{"formula": "HfZrO4", "sg": "Pc", "case": "Sc on Hf's site next to Ta on Hf's site, polar orthorhombic phase, Hf and Zr in alternate (001) planes, charge +1, spin 1/2, about C1 symmetry, nucleus: Ta with 7 O at 1.92 to 2.24 Å, part of the defect, 4.35 Å from the atom with the most spin", "xc": "PBEsol on HSE06 geometries", "remark": "transition-metal guests' couplings missed their lab check; the PAW potential made test molecules' isotropic parts too large; the isotropic part lacks core polarization", "isotropic hyperfine coupling constant of ¹⁸¹Ta [MHz]": 0.75}
{"formula": "pristine Au(111)", "case": "ordered monolayer of the phosphonic acid C12H11O3P (R-PO(OH)2 → RPO3H* + ½ H2, R = biphenyl-4-yl), molecular coverage 4.58 nm⁻², 2 per periodic cell", "xc": "BEEF-vdW on rev-vdW-DF2 geometries", "remark": "not checked against measurements; without the herringbone reconstruction", "ΔE_rxn per molecule (vs uncoated surface + gas, negative if favourable) [eV]": -0.45, "work function Φ of the uncoated substrate [eV]": 5.38}
{"formula": "Si(100)-(2×1) with the dangling bond of every dimer atom saturated by one F", "case": "surface F atom (bonded to Si, and to Ti of the adsorbate; 0.1 Å above the adsorbate-free surface's top heavy atom) beside intact adsorbed Ti(NMe2)4, coverage 0.85 × 10¹⁴ cm⁻²", "xc": "r²SCAN+rVV10", "remark": "partly dissociated, with a bond stretched by over 18%; at best metastable, as a reacted form is lower", "bond length d(F-Si) [angstrom]": 1.88, "F–Ti bond length to the adsorbate [angstrom]": 2.18}
{"formula": "alpha-quartz SiO2", "sg": "P3221", "case": "F on O's site next to Hf on Si's site, net spin 1 μB at charge 0 and 0 μB at charge -1, in a metastable form at charge 0", "xc": "DD-r²SCAN", "remark": "one charge is never the lowest (negative U); it has rearranged away from the named sites; such values missed their lab check", "vertical emission energy for radiative capture of an electron by the defect in charge state 0 [eV]": 0.92, "Franck-Condon photoionization energy for electron release from charge -1 [eV]": 6.48, "classical (Franck-Condon) emission energy for radiative hole capture at charge -1 [eV]": 4.10, "vertical excitation energy from the VBM to the defect level, initial charge state 0 [eV]": 9.66}
{"formula": "3C-SiC", "sg": "F-43m", "case": "N on C's site next to interstitial H, 3C polytype, charge 0, C2v symmetry, local vibrational mode: the 3rd highest of 4", "xc": "r2SCAN", "H→D isotope shift of the defect's harmonic vibrational frequency [1/cm]": -347.5, "harmonic H/D frequency ratio with the defect's H replaced by D": 1.340}
{"formula": "zinc blende ZnO with Y on 8.33% of the cation sites and compensating vacancies on 4.17% of the cation sites", "case": "stress-free, one quasi-random Zn42Y4O48 cell", "xc": "LDA", "remark": "not checked against measurements", "total energy difference with respect to the wurtzite phase [meV per formula unit]": 4.2}
{"formula": "pristine InAs(110) surface", "case": "etch step *InCl + Cl2(g) → *InCl-Cl + Cl (on 1 As), where Cl is shared with In (Cl2 splitting its Cl-Cl bond; once the site has reacted with 1 Cl2), surface unit cell of 1.57 nm²", "xc": "ωB97M-V//r²SCAN+rVV10", "remark": "not checked against measurements; a barrierless path may exist; a higher saddle may lie on the way; a lower path may exist; the saddle covers only a later part of the step", "ETS − EIS [eV]": 0.49, "energy of the TS referenced to the separated reactants [eV]": -2.19}
{"formula": "platinum dialuminide", "sg": "Fm-3m", "case": "Sb_Pt defect", "xc": "PBEsol on r²SCAN geometries", "remark": "not checked against measurements", "heat of solution of antimony (references: bulk Sb and bulk Pt) [eV]": 2.36}
{"formula": "gas-phase ligand-exchange reaction SiH2F2 + BH3 → SiH3F + BH2F", "xc": "r²SCAN-D4//ωB97X-D3(BJ)", "remark": "not checked against measurements", "activation enthalpy ΔH‡ at 298 K for the singlet pathway from isolated reactants [kJ/mol]": 34.6}
{"formula": "aqueous cleavage of the Hf-O bond in Hf(OH)3-OZr(OH)3 (cluster model of doped or mixed HfO2) by OH⁻", "case": "hydrolysis in 1 M etchant with 3 extra explicit solvent waters", "xc": "LC-ωPBE-D3(BJ)/SMD//B3LYP-D4", "remark": "this method missed its lab check; the metal has fewer neighbors than in many solids, so may react far more easily than its film; the metal may hold too few waters; ωB97M-V's barriers on metals are below measured ones; forms with a further bridge, which can be much lower, were left out", "Gibbs free energy of activation ΔG‡ at 25 °C for the greatest climb from the reactants or any previously reached minimum [kJ/mol]": 62.4, "log10(k_Eyring/s⁻¹) per bond at 25 °C with 1 mol/L etchant": 1.9}
{"formula": "polar o-phase (Pca21) Hf0.5Zr0.5O2 (100) film with 6 layers of metal ions and vacuum on both sides", "case": "polar axis c, Hf and Zr in alternate planes, 1×2 cell, bare, doped with 1 La for Hf and 1 F for O per 51 Å² cell, dopants in the middle layers", "xc": "r²SCAN+rVV10", "remark": "not checked against measurements; its sign can depend on which middle layer the dopants took", "doping-induced shift in the vacuum-level offset (high-E_vac side minus low-E_vac side, as assigned before doping) [eV]": -0.35}
{"formula": "orthorhombic (Pca2_1) ZrO2(001) ferroelectric capacitor with N-terminated HfN(111) electrodes at zero bias", "case": "abrupt monodomain MFM stack, ferroelectric of 8 cation layers, rs-HfN strained to its lattice, P with respect to cubic fluorite", "xc": "PBEsol with a finer k-mesh on r²SCAN+rVV10 geometries", "remark": "the same calculation in r2SCAN+rVV10 missed its lab check; an electrode reconstructed; includes any change in the interface's bonding", "ΔΦB for electrons (P away from electrode − P toward electrode) [eV]": -0.18}
{"formula": "baddeleyite-type hafnium oxide", "case": "S_O–Ti_Hf pair, charge -2, spin 1, on the O site with 3 Hf at a mean 2.08 Å, about C1 symmetry, nucleus: O with 2 Hf at 1.99 to 2.03 Å and 1 Ti at 2.19 Å, 2.19 Å from the atom with the most spin", "xc": "DD-PBE0 on HSE06 geometries", "¹⁷O hyperfine coupling (Axx + Ayy + Azz)/3 [MHz]": 1.94, "¹⁷O dipolar hyperfine coupling T (A∥ = a_iso + 2T) [MHz]": -0.55, "¹⁷O quadrupolar coupling constant CQ [MHz]": 1.17, "net unpaired spin inside the atomic Voronoi polyhedron [electrons]": 0.034}
{"formula": "surface-fluorinated bixbyite Y2O3(111) (3.1 F_br/nm²)", "case": "O atom (in C5HF6O2; bonded to C, and to Y of the surface; one of 2 alike) of reacted hexafluoroacetylacetone (enol) (split into C5HF6O2 (on Y) and H (on O)), coverage 0.52 × 10¹⁴ cm⁻²", "xc": "r²SCAN ΔSCF on r²SCAN+rVV10 geometries", "remark": "not checked against measurements; other products may be lower", "initial-state part of the O 1s shift (relative to O bonded to C in gaseous Hhfac) [eV]": -0.64}
{"formula": "SiH3N(CH3)2 on IrSi(011) (axes b < a < c), Si termination, precovered with 5.1 F per nm²", "case": "1.57 nm² surface supercell", "xc": "rev-vdW-DF2", "remark": "this method missed its lab check on clean surfaces; it may split as it lands; a pose with a barely broken bond is lower; an adsorbed state may be short-lived", "adsorption energy relative to that on the clean surface (positive = destabilized) [eV]": 0.33}
{"formula": "gas-phase abstraction Zr(N(CH3)2)4 + OH → Zr(CH3NCH2)(N(CH3)2)3 + H2O", "xc": "r²SCAN-D4//ωB97X-D3(BJ)", "remark": "the same calculation in ωB97M-V missed its lab check on transition metals' reaction enthalpies", "ΔrH(298 K) [kJ/mol]": -126.8}